DFT results

Calculations on KNaZnTe2 (I-4m2) with WC yield a V/N of 30.6 Å^3/atom. Calculations on rhombohedral LaZnAsN (R3m) with HSE yield a V/N of 21.1 Å^3/atom. Calculations on orthorhombic Ba₂SrY (Cmmm) with r²SCAN yield a ΔH_f of 0.17 eV/atom. Calculations on monoclinic Ca₄Cu₃AuGa₂ (Cm) (+2% biaxial strain parallel to (001)) with GGA-PBEsol yield a V/N of 21.2 Å^3/atom. Calculations on Ti2Pt2Au2InAl (P-4m2) with rMS-RPBEl yield a density of states within about 0.2 eV of the Fermi energy of 0.560 states/eV per atom. Calculations on L12 Cu3Al (Pm-3m) with GGA-PBEsol (remark: without LO-TO splitting) yield a highest optical phonon frequency at Γ of 303 cm-1. Calculations on Y6LuScO2 (Fm-3m) with SevenNet-l3i5 (machine-learned potential) (remark: doubtful: the result may have an error that comes from the set-up or the analysis) yield a max. Γ phonon freq. (computed cell) of 299.5 cm-1. Calculations on β-Co₂As₂O₇ (C2/m) (pressurized to 5 GPa) with PBEsol+DMFT yield a calculated energy band gap of 3.00 eV. With r2SCAN+SOC, we obtain for Sr3Zn3Bi2AsH3 (R3) a V/N of 21.2 Å^3/atom. With HISS, we obtain for tetragonal MgCuAgSiSe₄ (I4̄) an electron band mass of 0.19 m_0. Calculations on trigonal Cd₆Te₅Se (P31m) with optB88-vdW (remark: doubtful: it includes the strain energy of another functional's geometry) yield a ΔH_f of -0.43 eV/atom. Calculations on trigonal ZnYAl₄ (P3̄m1) (using the MgYAl₄ cell parameters) with HSE12s yield a density of states within about 0.4 eV of the Fermi energy of 0.407 states/eV per atom. Calculations on tetragonal Fr₂MgH₄ (I4/mmm) with r²SCAN yield a calculated energy band gap of 3.26 eV. With PET-OMat-S (machine-learned potential), we obtain for Cu2CdSiSTeSe2 (Cm) an incompressibility of 58 GPa. Calculations on rhombohedral Al₃B₂As₅ (R3m) with r²SCAN yield a min. optical phonon freq. at Γ (imag. as negative) of 56.43 cm-1, a lattice thermal conductivity at 300 K, averaged over x, y and z of 37.73 W/m-K, a phonon thermal conductivity κ_ph in the plane normal to c at 300 K of 43.77 W/m-K and a mean phonon thermal conductivity κ_ph at 300 K, excluding phonon-isotope scattering of 38.02 W/m-K. Calculations on monoclinic Cd₂HgSeTe₂ (Cm) (under +3.38% shear between [001] and [010]) with HSE yield a mean NN distance of 2.723 Å, a shortest Te–neighbor distance in the first coordination shell of 2.814 Å and a longest Te–X distance (X = first-shell neighbor) of 2.847 Å.